Calculated properties

| Crystal | Space group | Theory | Result |
|---|---|---|---|
| monoclinic K2SrNpBr8 | P2/m | r²SCAN+rVV10 | effective density of valence states at 300 K 8.4e+20 per cm³; distance to the next valence band of its spin 0.14 eV; distance to the valence top of the other spin 0.01 eV |
| tetragonal NbAg2Zn3 | P4/mmm | r²SCAN | resistivity times mean free path along worst axis 13.7 ×10⁻¹⁶ Ω m² |
| monoclinic (C6H8N4)I2 | C2/m | r²SCAN+rVV10 | quadrupole coupling size (I) 68.2 MHz; highest NQR line (I) 20.1 MHz |
| trigonal SrPdV2O8 | P-3m1 | r²SCAN | hole mass (in the ab plane) 2.2 m_e; hole mass (along c) 6.4 m_e |
| tetragonal Ti2Ge | I4/mcm | r²SCAN | absorption of a small sphere in water (400 to 700 nm) 15 μm²/μm³; absorption of a small sphere in water (700 to 1350 nm) 5.1 μm²/μm³ |
| monoclinic K(O2)F2 | C2/m | r²SCAN+rVV10 | nearest neighbours (O–O) 1.16 Å; nearest neighbours (O–F) 2.06 Å; nearest neighbours (K–F) 2.59 Å |
| rhombohedral Sr2CuAu6Si | R-3m | r²SCAN | resistivity times mean free path along worst axis 25.4 ×10⁻¹⁶ Ω m² |
| triclinic C20H26Cl4F2N8P4 | P-1 | r²SCAN+rVV10 | field gradient Vzz (F) 27.1 ×10²¹ V/m²; field gradient's asymmetry (F) 0.15 |
| Dy2Fe17C3 | R-3m | r²SCAN | site moments without 4f moments (Dy) -0.11 μB; site moments without 4f moments (C) -0.14 μB |
| monoclinic PtSnO4 | P2/m | r²SCAN shifted to the HSE06 gap | refractive index at long wavelengths 2.38; electronic permittivity 5.68; refractive index at 589 nm 2.42; birefringence at long wavelengths 0.270; birefringence at 589 nm 0.308; onset of direct absorption at 1 per μm 1.55 eV |
| NiPd2Pt6 | C2/m | r²SCAN | electrons per atom (filled shells, Ni 3d) 8.7; band centre from the Fermi level (filled shells, Ni 3d) -2.15 eV; electrons per atom (filled shells, Pd 4d) 9.2; band centre from the Fermi level (filled shells, Pd 4d) -2.78 eV; electrons per atom (filled shells, Pt 5d) 8.9; band centre from the Fermi level (filled shells, Pt 5d) -3.43 eV |
| monoclinic Fe2Pd4Pt3 | C2/m | r²SCAN | states at the Fermi level 0.79 per eV per atom |
| monoclinic Y6CAs2 | P21/c | r²SCAN | elastic constant (C44) 59.5 GPa; elastic constant (C55) 37.7 GPa; elastic constant (C66) 46.0 GPa; elastic constant (C15) -6.6 GPa; elastic constant (C25) 3.3 GPa; elastic constant (C35) -8.9 GPa |
| Eu2YbCoC4 | C2/m | r²SCAN | volume 15.8 Å³ per atom |
| tetragonal Mg3Ag4Zn4 | I4/mmm | r²SCAN | wavelength (dip in reflectance) 640 nm; reflectance (dip in reflectance) 67 % |
| tetragonal Sc3Ga2Ge3 | I4cm | r²SCAN | volume 18.2 Å³ per atom |
| monoclinic C9H15NO8 | P21 | r²SCAN+rVV10 | field gradient Vzz (N) -2.44 ×10²¹ V/m²; field gradient's asymmetry (N) 0.91; quadrupole coupling size (N) 1.21 MHz; highest NQR line (N) 1.18 MHz |
| AgAu5In2 | Pbam | r²SCAN | interband ε2 (3 eV) 6.0; interband ε2 (5 eV) 4.5 |
| monoclinic Ag2CdIn2 | C2/m | r²SCAN | nearest neighbours (Ag–In) 2.79 Å; nearest neighbours (Ag–Cd) 2.86 Å |
| trigonal Nb3V8Sb | P3m1 | r²SCAN | mean Bader charge (Nb) 0.40 e; mean Bader charge (V) -0.03 e; mean Bader charge (Sb) -0.92 e |
| triclinic ZnIn3AsSe4 | P1 | HSE06 | calculated band gap 1.67 eV |
| rhombohedral V3Cr2Al2 | R-3m | r²SCAN | nearest neighbours (V–Cr) 2.45 Å; nearest neighbours (Cr–Al) 2.58 Å |
| monoclinic BaAu4As2 | C2/m | r²SCAN+rVV10 | nearest neighbours (Au–As) 2.45 Å; nearest neighbours (Ba–As) 3.35 Å |
| monoclinic Rb6I2BrCl2 | C2/m | r²SCAN+rVV10 | quadrupole coupling size (Br) 15.2 MHz; highest NQR line (Br) 8.34 MHz; field gradient Vzz (Cl) -0.59 ×10²¹ V/m²; field gradient's asymmetry (Cl) 0.53; quadrupole coupling size (Cl) 1.17 MHz; highest NQR line (Cl) 0.611 MHz |
| monoclinic Hf2CoIrBi2 | Pm | r²SCAN | energy above hull 13 meV/atom; cohesive energy 5.35 eV/atom; density 13.67 g/cm³; formation energy with spin-orbit coupling -0.447 eV/atom |
| Sr2Pd3CuSn4 | P-4m2 | r²SCAN | states at the Fermi level per eV per atom of its element (Sr 4d) 0.45; states at the Fermi level per eV per atom of its element (Pd 4d) 0.24; states at the Fermi level per eV per atom of its element (Cu 3d) 0.13; states at the Fermi level per eV per atom of its element (Sn 5s) 0.053; states at the Fermi level per eV per atom of its element (Sn 5p) 0.54 |
| orthorhombic PdPt2B | Imma | r²SCAN | plasma frequency 4.95 eV; rms Fermi velocity 4.74 ×10⁵ m/s; resistivity times mean free path 10.3 ×10⁻¹⁶ Ω m²; lowest plasma frequency 4.32 eV; highest plasma frequency 5.35 eV; resistivity times mean free path along best axis 9.18 ×10⁻¹⁶ Ω m² |
| monoclinic Y5GaTe5 | C2/m | r²SCAN+rVV10 | bulk modulus 51 GPa |
| tetragonal BiIn2Se4 | I4/m | r²SCAN+rVV10 | electron density of states mass 2.6 m_e; effective density of conduction states at 300 K 1.1e+20 per cm³; distance to the next conduction band of its spin 0.61 eV; hole mass 2.2 m_e; hole density of states mass 3.0 m_e; effective density of valence states at 300 K 1.3e+20 per cm³ |
| monoclinic CsAuSnSe3 | C2/m | r²SCAN+rVV10 | electron mass (along b) 0.24 m_e; electron mass (at 3° from a) 0.52 m_e; electron mass (at 3° from the normal to the ab plane) 2.5 m_e |
| hexagonal Re3Pd | P63/mmc | r²SCAN | wavelength (dip in reflectance) 720 nm; reflectance (dip in reflectance) 55 % |
| tetragonal Fr2HgCl4 | I4/mmm | r²SCAN+rVV10 | elastic constant (C11) 33.9 GPa; elastic constant (C12) 8.6 GPa; elastic constant (C13) 15.8 GPa; elastic constant (C33) 40.6 GPa; elastic constant (C44) 1.7 GPa; elastic constant (C66) 8.5 GPa |